Computed values

- anatase TiO2, vanadium substitutional on Ti, charge 0, spin 1/2, about Cs symmetry, nucleus: Ti with 6 O at 1.90 to 1.99 Å, 3.01 Å from the atom with the most spin, mean of 2 alike: PBEsol on HSE06 geometries (remark: not checked against measurements) nuclear quadrupole coupling constant CQ of ⁴⁷Ti 5.57 MHz
- the gas-phase reaction Cu(dmamp) → Cu + dmamp, dmamp: 1-dimethylamino-2-methyl-2-propoxo: CCSD(T)//PBE0-D3(BJ) (remark: not checked against measurements; the program warned about an electronic state) bond dissociation enthalpy, ΔH_298 348.6 kJ/mol